Simulation summary

Formula & Method & Remark & k_edge per path for hopping along the step foot (T = 25 °C) [s⁻¹] & k_edge per path for hopping along the step foot (T = 100 °C) [s⁻¹] & k_edge per path for hopping along the step foot (T = 250 °C) [s⁻¹] & k_edge per path for hopping along the step foot (T = 400 °C) [s⁻¹] \\
\hline
a single Cu adatom at a close-packed step, with Ni in every second site of its edge, of Cu(100) & transition-state theory on r²SCAN+rVV10 & this method missed its lab check on barriers; the added element's arrangement is assumed & 750000 & 1.7e+07 & 5.7e+08 & 4.1e+09 \\
Ru monomer at a close-packed step on Rh(100) & transition-state theory on RPBE with PBEsol's prefactor & the same calculation in r2SCAN+rVV10 missed its lab check on barriers; functionals disagree on its spin & 0.22 & 110 & 130000 & 6.6e+06 \\
a single Ir adatom at an A step (with a square microfacet), with Ru in every second site of its edge, of Ir(111) & transition-state theory on PBEsol & the same calculation in r2SCAN+rVV10 missed its lab check on barriers; the added element's arrangement is assumed & 6.4e-10 & 1.6e-05 & 1.6 & 970 \\